First-principles data

Q: What does r2SCAN give for Ta₄Ru₃RhGa₂Al₂ [Imm2, no. 44] (remark: doubtful: the cell and its end members may not have kept one structure)?
A: The energy of mixing from Ta2Rh2GaAl and Ta2Ru2GaAl in the P-6m2 structure is -11.50 meV/atom.